At the HSE06@PBE level, Sr2InNbO6 in P4/mmm, No. 123 shows a theoretical band gap of 1.97 eV. At the LDA level, GeF2 (germanium(II) fluoride) in Pnma, No. 62 ([010] axis strained uniaxially by +3%) shows a theoretical band gap of 3.96 eV. According to PBE0@PBE, Ga4TeSe2S in P3m1, No. 156 ([11-20] axis strained uniaxially by +0.5%) has a theoretical band gap of 1.66 eV. At the MS2 level, Hg2ZnS2Se in I-4m2 (remark: doubtful: the gap is so narrow that the bands may be crossed or inverted) shows a theoretical band gap of 0.13 eV.